{"formula": "a-Si–Al–Sr–O (25.2 at.% Si, 5.4 at.% Al, 5.4 at.% Sr and 64 at.% O)", "xc": "r²SCAN+rVV10", "remark": "a learned potential made the glass", "c_v (harmonic, 100 K) [J/g·K]": 0.257, "c_v (harmonic, 150 K) [J/g·K]": 0.389, "c_v (harmonic, 200 K) [J/g·K]": 0.498, "c_v (harmonic, 250 K) [J/g·K]": 0.589, "c_v (harmonic, 300 K) [J/g·K]": 0.664, "c_v (harmonic, 400 K) [J/g·K]": 0.776}
{"formula": "amorphous Si61Al15Mg13B11 oxynitride with 45% N", "xc": "r²SCAN+rVV10", "remark": "a learned potential made the glass", "c_v (harmonic, 100 K) [J/g·K]": 0.222, "c_v (harmonic, 150 K) [J/g·K]": 0.384, "c_v (harmonic, 200 K) [J/g·K]": 0.528, "c_v (harmonic, 250 K) [J/g·K]": 0.650, "c_v (harmonic, 300 K) [J/g·K]": 0.752, "c_v (harmonic, 400 K) [J/g·K]": 0.905}
{"formula": "a-Si–O–Pb (25 at.% Si, 62.5 at.% O and 12.5 at.% Pb)", "xc": "r²SCAN+rVV10", "remark": "a learned potential made the glass", "c_v (harmonic, 100 K) [J/g·K]": 0.178, "c_v (harmonic, 150 K) [J/g·K]": 0.248, "c_v (harmonic, 200 K) [J/g·K]": 0.303, "c_v (harmonic, 250 K) [J/g·K]": 0.348, "c_v (harmonic, 300 K) [J/g·K]": 0.386, "c_v (harmonic, 400 K) [J/g·K]": 0.442}
{"formula": "amorphous Sb30Ge9Se61", "xc": "r²SCAN+rVV10", "remark": "a learned potential made the glass", "c_v (harmonic, 100 K) [J/g·K]": 0.203, "c_v (harmonic, 150 K) [J/g·K]": 0.235, "c_v (harmonic, 200 K) [J/g·K]": 0.250, "c_v (harmonic, 250 K) [J/g·K]": 0.258, "c_v (harmonic, 300 K) [J/g·K]": 0.262, "c_v (harmonic, 400 K) [J/g·K]": 0.267}
{"formula": "a-GeAsSe (atomic ratio Ge:As:Se = 44:24:32)", "xc": "r²SCAN+rVV10", "remark": "a learned potential made the glass", "c_v (harmonic, 100 K) [J/g·K]": 0.222, "c_v (harmonic, 150 K) [J/g·K]": 0.270, "c_v (harmonic, 200 K) [J/g·K]": 0.294, "c_v (harmonic, 250 K) [J/g·K]": 0.306, "c_v (harmonic, 300 K) [J/g·K]": 0.314, "c_v (harmonic, 400 K) [J/g·K]": 0.321}
{"formula": "a-NiMoN (atomic ratio Ni:Mo:N = 76:14:10)", "xc": "DFT-r2SCAN", "remark": "a learned potential made the glass; some cells are partly ordered", "c_v (harmonic, 500 K) [J/g·K]": 0.402, "c_v (harmonic, 600 K) [J/g·K]": 0.407}
{"formula": "amorphous C89H11 at 2.505 g/cm³", "xc": "r²SCAN+rVV10", "remark": "a learned potential made the glass", "c_v (harmonic, 500 K) [J/g·K]": 1.31, "c_v (harmonic, 600 K) [J/g·K]": 1.51}
{"formula": "FeNiB metallic glass (atomic ratio Fe:Ni:B = 64:10:26)", "xc": "DFT-r2SCAN", "remark": "a learned potential made the glass", "c_v (harmonic, 100 K) [J/g·K]": 0.228, "c_v (harmonic, 150 K) [J/g·K]": 0.333, "c_v (harmonic, 200 K) [J/g·K]": 0.400, "c_v (harmonic, 250 K) [J/g·K]": 0.443, "c_v (harmonic, 300 K) [J/g·K]": 0.472, "c_v (harmonic, 400 K) [J/g·K]": 0.506}
{"formula": "a-In–Zn–Hf–O (17.1 at.% In, 16.7 at.% Zn, 7.9 at.% Hf and 58.2 at.% O)", "xc": "r²SCAN+rVV10", "remark": "a learned potential made the glass", "c_v (harmonic, 500 K) [J/g·K]": 0.421, "c_v (harmonic, 600 K) [J/g·K]": 0.433}
{"formula": "a-Ti–Al–O (23 at.% Ti, 12.4 at.% Al and 64.6 at.% O)", "xc": "r²SCAN+rVV10", "remark": "a learned potential made the glass", "c_v (harmonic, 500 K) [J/g·K]": 0.870, "c_v (harmonic, 600 K) [J/g·K]": 0.908}
{"formula": "a-SiC10.375N1.125 (2.609 g/cm3)", "xc": "r²SCAN+rVV10", "remark": "a learned potential made the glass", "c_v (harmonic, 100 K) [J/g·K]": 0.128, "c_v (harmonic, 150 K) [J/g·K]": 0.274, "c_v (harmonic, 200 K) [J/g·K]": 0.435, "c_v (harmonic, 250 K) [J/g·K]": 0.592, "c_v (harmonic, 300 K) [J/g·K]": 0.739, "c_v (harmonic, 400 K) [J/g·K]": 0.989}
{"formula": "a-TiN (atomic ratio Ti:N = 69:31)", "xc": "DFT-r2SCAN", "remark": "a learned potential made the glass; some cells are partly ordered", "c_v (harmonic, 500 K) [J/g·K]": 0.613, "c_v (harmonic, 600 K) [J/g·K]": 0.629}
{"formula": "a-GeAsTeSe (atomic ratio Ge:As:Te:Se = 21:28:29:22)", "xc": "r²SCAN+rVV10", "remark": "a learned potential made the glass", "c_v (harmonic, 100 K) [J/g·K]": 0.198, "c_v (harmonic, 150 K) [J/g·K]": 0.233, "c_v (harmonic, 200 K) [J/g·K]": 0.249, "c_v (harmonic, 250 K) [J/g·K]": 0.258, "c_v (harmonic, 300 K) [J/g·K]": 0.263, "c_v (harmonic, 400 K) [J/g·K]": 0.268}
{"formula": "a-La–Ta–O (16.7 at.% La, 16.7 at.% Ta and 66.7 at.% O)", "xc": "r²SCAN+rVV10", "remark": "a learned potential made the glass", "c_v (harmonic, 100 K) [J/g·K]": 0.145, "c_v (harmonic, 150 K) [J/g·K]": 0.204, "c_v (harmonic, 200 K) [J/g·K]": 0.248, "c_v (harmonic, 250 K) [J/g·K]": 0.281, "c_v (harmonic, 300 K) [J/g·K]": 0.304, "c_v (harmonic, 400 K) [J/g·K]": 0.335}
{"formula": "a-Si–O–Na (24.1 at.% Si, 57.4 at.% O and 18.5 at.% Na)", "xc": "r²SCAN+rVV10", "remark": "a learned potential made the glass", "c_v (harmonic, 100 K) [J/g·K]": 0.358, "c_v (harmonic, 150 K) [J/g·K]": 0.523, "c_v (harmonic, 200 K) [J/g·K]": 0.648, "c_v (harmonic, 250 K) [J/g·K]": 0.746, "c_v (harmonic, 300 K) [J/g·K]": 0.826, "c_v (harmonic, 400 K) [J/g·K]": 0.944}
{"formula": "amorphous In20Ge10As6Se64", "xc": "r²SCAN+rVV10", "remark": "a learned potential made the glass", "c_v (harmonic, 500 K) [J/g·K]": 0.288, "c_v (harmonic, 600 K) [J/g·K]": 0.289}